Li₃VO₄ [P4̄3m], temperature: 300; Boltzmann equation in PET-MAD, on a structure that the potential relaxed and DFT didn't; mean lattice thermal conductivity κ_L at 300 K (BTE, machine learning potential): 21.72 W/m-K; phonon thermal conductivity in the direction of highest conductivity at 300 K from Boltzmann transport calculations with an ML potential: 21.72 W/m-K; lowest directional lattice thermal conductivity at 300 K from the Boltzmann transport equation with a machine-learning interatomic potential: 21.72 W/m-K; κ_L,max/κ_L,min at 300 K (MLIP, BTE): 1.00; MLIP-BTE average κ_lat at 300 K with no isotope scattering: 22.02 W/m-K; mean relative phonon linewidth at 300 K (BTE, machine-learning potential): 1.1 %
TiPN₃ [C2/m], temperature: 300, grain: 20; Boltzmann equation in PET-MAD, on a structure that the potential relaxed and DFT didn't; mean lattice thermal conductivity κ_L at 300 K (BTE, machine learning potential): 20.64 W/m-K; MLIP-BTE average κ_lat at 300 K with no isotope scattering: 20.78 W/m-K; mean relative phonon linewidth at 300 K (BTE, machine-learning potential): 1.6 %; off-diagonal fraction κ_OD/κ_L at 300 K (phonon Boltzmann transport, MLFF): 2 %; proportion of heat-carrying phonon scattering due to 4-phonon interactions at 300 K (Peierls-Boltzmann equation, machine-learning force field): 5 %; Λ_50 at 300 K (phonon BTE, MLIP): 61.2 nm
BiRhO₃ [R3c], temperature: 300; Boltzmann equation in PET-OMAD (on a structure that the potential relaxed and DFT didn't); mean lattice thermal conductivity κ_L at 300 K (BTE, machine learning potential): 7.90 W/m-K; phonon thermal conductivity in the direction of highest conductivity at 300 K from Boltzmann transport calculations with an ML potential: 8.20 W/m-K; lowest directional lattice thermal conductivity at 300 K from the Boltzmann transport equation with a machine-learning interatomic potential: 7.50 W/m-K; κ_L,max/κ_L,min at 300 K (MLIP, BTE): 1.09; MLIP-BTE average κ_lat at 300 K with no isotope scattering: 7.90 W/m-K; mean relative phonon linewidth at 300 K (BTE, machine-learning potential): 2.1 %
Sc₂Be₃P₄ [P6₃mc], temperature: 300; Boltzmann equation in PET-MAD, on a structure that the potential relaxed and DFT didn't; mean lattice thermal conductivity κ_L at 300 K (BTE, machine learning potential): 13.15 W/m-K; phonon thermal conductivity in the direction of highest conductivity at 300 K from Boltzmann transport calculations with an ML potential: 16.93 W/m-K; lowest directional lattice thermal conductivity at 300 K from the Boltzmann transport equation with a machine-learning interatomic potential: 5.60 W/m-K; κ_L,max/κ_L,min at 300 K (MLIP, BTE): 3.02; MLIP-BTE average κ_lat at 300 K with no isotope scattering: 13.15 W/m-K; mean relative phonon linewidth at 300 K (BTE, machine-learning potential): 0.9 %
delafossite AgCoO2 [R-3m], temperature: 300; Boltzmann equation in PET-MAD, on a structure that the potential relaxed and DFT didn't; mean lattice thermal conductivity κ_L at 300 K (BTE, machine learning potential): 74.67 W/m-K; phonon thermal conductivity in the direction of highest conductivity at 300 K from Boltzmann transport calculations with an ML potential: 93.61 W/m-K; lowest directional lattice thermal conductivity at 300 K from the Boltzmann transport equation with a machine-learning interatomic potential: 36.79 W/m-K; κ_L,max/κ_L,min at 300 K (MLIP, BTE): 2.54; MLIP-BTE average κ_lat at 300 K with no isotope scattering: 75.85 W/m-K; mean relative phonon linewidth at 300 K (BTE, machine-learning potential): 0.4 %
Sr₂Ge [Fm3̄m], temperature: 300; Boltzmann equation in PET-MAD, on a structure that the potential relaxed and DFT didn't; mean lattice thermal conductivity κ_L at 300 K (BTE, machine learning potential): 4.43 W/m-K; phonon thermal conductivity in the direction of highest conductivity at 300 K from Boltzmann transport calculations with an ML potential: 4.43 W/m-K; lowest directional lattice thermal conductivity at 300 K from the Boltzmann transport equation with a machine-learning interatomic potential: 4.43 W/m-K; κ_L,max/κ_L,min at 300 K (MLIP, BTE): 1.00; MLIP-BTE average κ_lat at 300 K with no isotope scattering: 4.48 W/m-K; mean relative phonon linewidth at 300 K (BTE, machine-learning potential): 2.5 %
TlLaSe₂ [P6₃/mmc], temperature: 300; Boltzmann equation in PET-MAD, on a structure that the potential relaxed and DFT didn't; mean lattice thermal conductivity κ_L at 300 K (BTE, machine learning potential): 0.97 W/m-K; phonon thermal conductivity in the direction of highest conductivity at 300 K from Boltzmann transport calculations with an ML potential: 1.17 W/m-K; lowest directional lattice thermal conductivity at 300 K from the Boltzmann transport equation with a machine-learning interatomic potential: 0.58 W/m-K; κ_L,max/κ_L,min at 300 K (MLIP, BTE): 2.02; MLIP-BTE average κ_lat at 300 K with no isotope scattering: 0.98 W/m-K; mean relative phonon linewidth at 300 K (BTE, machine-learning potential): 3.6 %
LiNbO3-type ZnTiO₃, temperature: 300; Boltzmann equation in PET-MAD, on a structure that the potential relaxed and DFT didn't; mean lattice thermal conductivity κ_L at 300 K (BTE, machine learning potential): 5.11 W/m-K; phonon thermal conductivity in the direction of highest conductivity at 300 K from Boltzmann transport calculations with an ML potential: 5.62 W/m-K; lowest directional lattice thermal conductivity at 300 K from the Boltzmann transport equation with a machine-learning interatomic potential: 4.86 W/m-K; κ_L,max/κ_L,min at 300 K (MLIP, BTE): 1.16; MLIP-BTE average κ_lat at 300 K with no isotope scattering: 5.16 W/m-K; mean relative phonon linewidth at 300 K (BTE, machine-learning potential): 3.5 %
Y₂Ti₂O₅S₂ [I4/mmm], temperature: 300; Boltzmann equation in PET-MAD, on a structure that the potential relaxed and DFT didn't; mean lattice thermal conductivity κ_L at 300 K (BTE, machine learning potential): 6.71 W/m-K; phonon thermal conductivity in the direction of highest conductivity at 300 K from Boltzmann transport calculations with an ML potential: 8.34 W/m-K; lowest directional lattice thermal conductivity at 300 K from the Boltzmann transport equation with a machine-learning interatomic potential: 3.44 W/m-K; κ_L,max/κ_L,min at 300 K (MLIP, BTE): 2.42; MLIP-BTE average κ_lat at 300 K with no isotope scattering: 6.73 W/m-K; mean relative phonon linewidth at 300 K (BTE, machine-learning potential): 2.8 %
PtSiS [P213], temperature: 300; Boltzmann equation in PET-MAD, on a structure that the potential relaxed and DFT didn't; mean lattice thermal conductivity κ_L at 300 K (BTE, machine learning potential): 41.82 W/m-K; phonon thermal conductivity in the direction of highest conductivity at 300 K from Boltzmann transport calculations with an ML potential: 41.82 W/m-K; lowest directional lattice thermal conductivity at 300 K from the Boltzmann transport equation with a machine-learning interatomic potential: 41.82 W/m-K; κ_L,max/κ_L,min at 300 K (MLIP, BTE): 1.00; MLIP-BTE average κ_lat at 300 K with no isotope scattering: 42.96 W/m-K; mean relative phonon linewidth at 300 K (BTE, machine-learning potential): 0.3 %
SrCu2O2 [I41/amd], temperature: 300; Boltzmann equation in PET-MAD, on a structure that the potential relaxed and DFT didn't; mean lattice thermal conductivity κ_L at 300 K (BTE, machine learning potential): 2.10 W/m-K; phonon thermal conductivity in the direction of highest conductivity at 300 K from Boltzmann transport calculations with an ML potential: 2.31 W/m-K; lowest directional lattice thermal conductivity at 300 K from the Boltzmann transport equation with a machine-learning interatomic potential: 2.00 W/m-K; κ_L,max/κ_L,min at 300 K (MLIP, BTE): 1.16; MLIP-BTE average κ_lat at 300 K with no isotope scattering: 2.11 W/m-K; mean relative phonon linewidth at 300 K (BTE, machine-learning potential): 7.6 %
CsAgHg₃O₄ [P4̄2₁m], temperature: 300; Boltzmann equation in PET-MAD, on a structure that the potential relaxed and DFT didn't; mean lattice thermal conductivity κ_L at 300 K (BTE, machine learning potential): 0.32 W/m-K; phonon thermal conductivity in the direction of highest conductivity at 300 K from Boltzmann transport calculations with an ML potential: 0.34 W/m-K; lowest directional lattice thermal conductivity at 300 K from the Boltzmann transport equation with a machine-learning interatomic potential: 0.32 W/m-K; κ_L,max/κ_L,min at 300 K (MLIP, BTE): 1.06; MLIP-BTE average κ_lat at 300 K with no isotope scattering: 0.32 W/m-K; mean relative phonon linewidth at 300 K (BTE, machine-learning potential): 5.8 %
AcCl₃ [P6₃/m], temperature: 300; Boltzmann equation in PET-MAD, on a structure that the potential relaxed and DFT didn't; mean lattice thermal conductivity κ_L at 300 K (BTE, machine learning potential): 1.66 W/m-K; phonon thermal conductivity in the direction of highest conductivity at 300 K from Boltzmann transport calculations with an ML potential: 2.81 W/m-K; lowest directional lattice thermal conductivity at 300 K from the Boltzmann transport equation with a machine-learning interatomic potential: 1.09 W/m-K; κ_L,max/κ_L,min at 300 K (MLIP, BTE): 2.57; MLIP-BTE average κ_lat at 300 K with no isotope scattering: 1.67 W/m-K; mean relative phonon linewidth at 300 K (BTE, machine-learning potential): 3.3 %
Rb3Ag3P2 [R-3m], temperature: 300; Boltzmann equation in PET-MAD, on a structure that the potential relaxed and DFT didn't; mean lattice thermal conductivity κ_L at 300 K (BTE, machine learning potential): 0.65 W/m-K; phonon thermal conductivity in the direction of highest conductivity at 300 K from Boltzmann transport calculations with an ML potential: 0.68 W/m-K; lowest directional lattice thermal conductivity at 300 K from the Boltzmann transport equation with a machine-learning interatomic potential: 0.63 W/m-K; κ_L,max/κ_L,min at 300 K (MLIP, BTE): 1.09; MLIP-BTE average κ_lat at 300 K with no isotope scattering: 0.65 W/m-K; mean relative phonon linewidth at 300 K (BTE, machine-learning potential): 5.3 %
NaLi₂PS₄ [I4̄2m], temperature: 300; Boltzmann equation in PET-MAD, on a structure that the potential relaxed and DFT didn't; mean lattice thermal conductivity κ_L at 300 K (BTE, machine learning potential): 1.42 W/m-K; phonon thermal conductivity in the direction of highest conductivity at 300 K from Boltzmann transport calculations with an ML potential: 1.65 W/m-K; lowest directional lattice thermal conductivity at 300 K from the Boltzmann transport equation with a machine-learning interatomic potential: 0.97 W/m-K; κ_L,max/κ_L,min at 300 K (MLIP, BTE): 1.69; MLIP-BTE average κ_lat at 300 K with no isotope scattering: 1.44 W/m-K; mean relative phonon linewidth at 300 K (BTE, machine-learning potential): 6.1 %
Zn₂As₂Te [P222₁], temperature: 300, grain: 50; Boltzmann equation in PET-MAD, on a structure that the potential relaxed and DFT didn't; mean lattice thermal conductivity κ_L at 300 K (BTE, machine learning potential): 5.30 W/m-K; phonon thermal conductivity in the direction of highest conductivity at 300 K from Boltzmann transport calculations with an ML potential: 6.20 W/m-K; lowest directional lattice thermal conductivity at 300 K from the Boltzmann transport equation with a machine-learning interatomic potential: 4.55 W/m-K; κ_L,max/κ_L,min at 300 K (MLIP, BTE): 1.36; MLIP-BTE average κ_lat at 300 K with no isotope scattering: 5.38 W/m-K; mean relative phonon linewidth at 300 K (BTE, machine-learning potential): 1.2 %